DFT results

Crystal; Symmetry; Method; Cell volume per atom [A^3/atom]
Co5CrP; P4/mmm; DFT (r2SCAN); 11.0